WC gives CuS$_{2}$Sr [Cmcm] (remark: doubtful: it includes the strain energy of another functional's geometry) a formation energy of -1.16 eV/atom.
DFT-HSE06 gives Ge$_{8}$Si$_{3}$Sn [P3m1] (remark: doubtful: it includes the strain energy of another functional's geometry) a formation energy of 0.06 eV/atom.
DFT-PBEsol predicts that CuF$_{2}$NaPb$_{2}$S$_{2}$ [P$\bar{4}$m2] has a formation energy of -1.15 eV/atom.
DFT-PBEsol gives Mo2ZnC [R3m] a formation energy of -0.08 eV/atom.
PET-OMAD-S (machine-learned potential) gives CsKMgPb [P2$_{1}$/m] a formation energy of -0.14 eV/atom.
WC predicts that Ga$_{3}$Ge$_{2}$O$_{14}$Sr$_{3}$Ta [P321] (remark: doubtful: it includes the strain energy of another functional's geometry) has a formation energy of -2.45 eV/atom.
MACE-MPA-0 (machine-learned potential) gives S$_{2}$Te$_{2}$Y$_{3}$ [C2/m] a formation energy of -1.74 eV/atom.
MS1 gives PbSiAs2 [I-42d] a formation energy of 0.08 eV/atom.
TM predicts that AgInSn [C2/m] (remark: doubtful: it includes the strain energy of another functional's geometry) has a formation energy of 0.06 eV/atom.
DFT-PBEsol gives CoFe$_{2}$Ni$_{4}$ [Imm2] a formation energy of -0.02 eV/atom.
DFT-PBEsol gives AgInMnTe$_{2}$ [I$\bar{4}$m2] a formation energy of -0.06 eV/atom.
PET-MAD-S 1.6 (machine-learned potential) gives HgSe$_{2}$Sn [I$\bar{4}$2d] a formation energy of -0.16 eV/atom.
DFT-PBEsol gives AuSc$_{2}$ [I4/mmm] a formation energy of -0.50 eV/atom.
LAK predicts that Ge$_{2}$Te$_{5}$ [C2/m] (remark: doubtful: it includes the strain energy of another functional's geometry) has a formation energy of 0.08 eV/atom.
DFT-PBEsol predicts that Au$_{3}$C$_{6}$IrKN$_{6}$ [P312] has a formation energy of 0.27 eV/atom.
SCAN gives Lu$_{2}$NbO$_{7}$Sc [Cm] (remark: doubtful: it includes the strain energy of another functional's geometry) a formation energy of -3.59 eV/atom.
DFT-HSE06 predicts that OPbTeZn [P6$_{3}$mc] (remark: doubtful: it includes the strain energy of another functional's geometry) has a formation energy of -0.80 eV/atom.
DFT-r2SCAN gives AlAs$_{2}$N$_{3}$Sb$_{4}$ [Cm] a formation energy of 0.12 eV/atom.
r2SCAN+D3(BJ) predicts that Al$_{4}$As$_{6}$BGa [P3m1] (remark: doubtful: it includes the strain energy of another functional's geometry) has a formation energy of -0.38 eV/atom.
DFT-PBEsol predicts that CuPd$_{2}$Sn$_{3}$ [R$\bar{3}$c] has a formation energy of -0.39 eV/atom.
WC predicts that PSr [C2/m] has a formation energy of -0.97 eV/atom.
MACE-MPA-0 (machine-learned potential) gives CoFe$_{2}$Ni$_{3}$ [Cm] a formation energy of -0.02 eV/atom.
WC gives NaTi2O4 [Imm2] a formation energy of -2.92 eV/atom.
DFT-r2SCAN predicts that Au$_{3}$F$_{7}$Fe [Cmmm] has a formation energy of -1.33 eV/atom.
DFT-r2SCAN predicts that V2Ga3Si [Fdd2] has a formation energy of -0.10 eV/atom.
DFT-PBEsol predicts that AlNaSe$_{4}$Si [I$\bar{4}$] has a formation energy of -0.74 eV/atom.
DFT-PBEsol gives Hg$_{3}$Te$_{5}$Zn$_{2}$ [R$\bar{3}$m] a formation energy of -0.09 eV/atom.
DFT-PBEsol predicts that MnNi$_{3}$Sc$_{2}$ [Cmmm] has a formation energy of -0.30 eV/atom.
SevenNet-l3i5 (machine-learned potential) predicts that Nb2V3N5 [P-6m2] has a formation energy of -0.90 eV/atom.
rVV10 predicts that ZrTaSnTe6 [Cm] has a formation energy of -0.39 eV/atom.
r2SCAN-L gives C$_{3}$Nb$_{2}$Ta$_{2}$Ti$_{2}$ [C2/m] (remark: doubtful: it includes the strain energy of another functional's geometry) a formation energy of -0.65 eV/atom.
DFT-PBEsol predicts that Ga$_{2}$O$_{5}$Pb$_{2}$ [Immm] has a formation energy of -1.28 eV/atom.